Computed values

crystal  symmetry  system  method  remark  surface energy [J m⁻²]
LuHOSe  P2_1/m  (010)-oriented surface, film thickness 3.9 Å  MACE-MPA-0+D3(BJ) (machine-learned potential)  -  0.79
Ni2GaSi  P4/mmm  (110) surface, 7.9 Å film  GGA-PBEsol  -  1.22
NbW4  C2/m  (100)-oriented surface, film thickness 6.5 Å  HSE  doubtful: it includes the strain energy of another functional's geometry  4.07
ytterbium hexaboride  Pm-3m  (110)-oriented surface, film thickness 8.7 Å  N12  doubtful: it includes the strain energy of another functional's geometry  3.21
Au5Ag  Cmmm  (100) surface, 12.4 Å film  GGA-PBEsol  -  1.18
Y3NbRu4  P4/mmm  (110) surface, 11.6 Å film  GGA-PBEsol  -  1.77
MgTl2SiSe4  I-42m  (100) surface, 11.9 Å film  GGA-PBEsol  -  0.19
CaZnSbH  R3m  (11-20)-oriented surface, film thickness 8.6 Å  SevenNet-l3i5+D3(BJ) (machine-learned potential)  -  0.66
ZrRhAs  F-43m  (110)-oriented surface, film thickness 8.5 Å  LDA  doubtful: it includes the strain energy of another functional's geometry  2.01
HfAuAl  P-62m  (10-10)-oriented surface, film thickness 17.5 Å  HSE  doubtful: it includes the strain energy of another functional's geometry  2.15
MgCd2S3  Immm  (001)-oriented surface, film thickness 11.3 Å  GGA-PBEsol  -  0.72
TaAl6  I4/mmm  (001) surface, 14.3 Å film  r2SCAN+SOC  -  1.25